{"formula": "bare A face of InP(111) reconstructed with 2×2 periodicity", "case": "reaction GaCl3(g) → GaCl2* + Cl* (dissociative adsorption; GaCl2 goes to the P atom and Cl to the In atom) at two bonded surface atoms (bare In and bare P), 1.80 nm² cell", "xc": "HSE06-D3(BJ)//r²SCAN+rVV10", "remark": "r2SCAN+rVV10 missed its lab check on barriers", "activation barrier relative to the adsorbed state [eV]": 0.11, "saddle-point energy relative to the separated reactants [eV]": -2.25}
{"formula": "bare W(110) slab", "case": "Cl atom (bonded to Ta, and to 2 W of the surface; one of 2 alike) of intact adsorbed TaCl5, coverage 0.88 per nm²", "xc": "r²SCAN+rVV10", "remark": "partly dissociated, with a bond stretched by over 18%; at best metastable, as a reacted form is lower", "Cl–Ta bond length [Å]": 2.81, "shortest adsorbate–surface Cl–W distance [Å]": 2.52, "d_max(Cl–W) to the surface [Å]": 2.57, "Δz above the uppermost heavy atom of the adsorbate-free surface [Å]": 2.2}
{"formula": "shorted FeCAP made of (001)-oriented Pca21 Hf0.5Zr0.5O2 and (111)-oriented, titanium-terminated TiN electrodes", "case": "8 cation planes thick, ordered alloy, rock-salt TiN strained to fit the film, abrupt single-domain model, polarization counted from cubic fluorite, with 1/2 O added and 1/2 H added for each outermost cation at its top interface, polarized toward the top interface, planes counted from the interface that the polarization points away from", "xc": "r²SCAN+rVV10", "remark": "not checked against measurements", "out-of-plane polar cation–anion displacement in cation layer 2 [Å]": 0.28, "out-of-plane polar cation–anion displacement in cation layer 3 [Å]": 0.29, "out-of-plane polar cation–anion displacement in cation layer 4 [Å]": 0.29, "out-of-plane polar cation–anion displacement in cation layer 5 [Å]": 0.30, "out-of-plane polar cation–anion displacement in cation layer 6 [Å]": 0.30, "out-of-plane polar cation–anion displacement in cation layer 7 [Å]": 0.31}
{"formula": "reaction Al(CH3)2Cl2* + RuCl3* → Ru(CH3)Cl3* + Al(CH3)Cl2* on the Al/Ru-terminated RuAl(110) surface", "xc": "harmonic transition-state theory on optB88-vdW//rev-vdW-DF2", "remark": "the same calculation in rev-vdW-DF2 missed its lab check on barriers; a bond is so stretched that an adsorbate may be little more than its pieces; close to its periodic image, so may depend on the cell's size; only an estimate, as no saddle converged", "lg(kf/s⁻¹) at 200 °C, site-normalised, unit coverages": 11.7, "lg(kf/s⁻¹) at 300 °C, site-normalised, unit coverages": 11.6, "lg(kf/s⁻¹) at 400 °C, site-normalised, unit coverages": 11.6}